At the DD-RSH-CAM level, H(i) in Rb2Pt(CN)4 (Imma) shows a transition level above valence band (+1/0) of 4.39 eV, a transition level below conduction band (+1/0) of 1.49 eV, a transition level above valence band (0/-1) of 4.85 eV and a transition level below conduction band (0/-1) of 1.03 eV.
At the r²SCAN level, the (310) facet of ZnBe3Se4 (P-43m) (terminated by Be (out of Be2Se2) over Se (out of ZnBeSe2), Be2Se (out of Be2Se2), BeSe2 (out of ZnBeSe2) and Be2Se2, from the bulk band edges) shows an ionization energy of 6.20 eV.
At the r2SCAN with HSE06 band edges level, V(Sr) in SrTiO3 (P4mm) (remark: By its imaginary polar vibration the perfect crystal would distort at 0 K, and these numbers are for the undistorted form) shows a transition level above valence band (+2/+1) of 0.39 eV and a transition level below conduction band (+2/+1) of 2.97 eV.
According to HSE06, N(i) diffusion in 4H-SiC (P63mc) (singly negative) has a migration barrier (within the (0 0 1) plane) of 2.68 eV.
At the r2SCAN+rVV10 level, the (10-10) facet of EuIn2P2 (P63/mmc) (terminated by In (out of InP) over P (out of InP) and Eu) shows a moment within spheres of topmost atoms (Eu) of 6.75 μB.
According to r2SCAN with HSE06 band edges, interstitial O in La2Si2O7 (P1) (remark: further charges may be stable) has a unpaired electrons (charge +2) of 0.00, a unpaired electrons (charge +1) of 1, a unpaired electrons (charge 0) of 0.00 and a unpaired electrons (charge -2) of 0.00.
According to r2SCAN with HSE06 band edges, Li(Mg) in ordered MgSe0.2S0.8 (I4/mmm) (2a (0, 0, 0)) (remark: further charges may be stable) has a unpaired electrons (charge 0) of 1 and a unpaired electrons (charge -1) of 0.00.
According to r²SCAN, the (001) facet of Nb2BN (Cmcm) (terminated by Nb2BN over Nb2BN) has a work function of 3.75 eV.
According to r2SCAN with HSE06 band edges, Li(Cd) in Cd2ZnS3 (Imm2) has a unpaired electrons (charge +1) of 0.00, a unpaired electrons (charge 0) of 1 and a unpaired electrons (charge -1) of 0.00.
At the r²SCAN level, AgZn2GaSe4 (I-42m) shows an energy of formation of -0.69 eV/atom.
At the r²SCAN level, the (301) facet of olivine-type CaYGaO4 (terminated by O over O and Ga, from the bulk band edges) shows an ionization energy of 6.64 eV.
At the r²SCAN level, the (101) facet of Ni4FeS4 (I-42m) (terminated by S over Ni, S and NiFe) shows a work function of 5.50 eV.